Simulation summary

* rhombohedral ordered Cd<sub>0.2</sub>Hg<sub>0.8</sub>Se<sub>0.4</sub>Te<sub>0.6</sub>(11-20) surface [R3m, rhombohedral], thickness t = 9.0 Å: TASK (remark: doubtful: the cells may differ in a second way, such as a distortion that only some of them made, so their differences needn't come from the stated change) E<sub>vac</sub> − E<sub>VBM</sub> 5.33 eV